Simulation summary

## dehydrated amorphous SiO2 with strained, exposed Si sites and 1.4 free OH/nm², C atom (in C9H24N3Zr; bonded to 2 H, N and C; C-N 1.45 Å, C-C 1.53 Å; one of 2 alike) of reacted Zr(NEtMe)4 (split into C9H24N3Zr (on O and Si) and C3H8N (on Si)), areal coverage of 0.69 per square nanometer
PBEsol ΔSCF on r²SCAN+rVV10 geometries results
remark: not checked against measurements; one small patch, and a learned potential made the glass; the surface is metastable, as it has a lower form; other products may be lower
core-level C 1s binding-energy shift (relative to C bonded to 2 H, N and C in gaseous Zr(NEtMe)4): 0.37 eV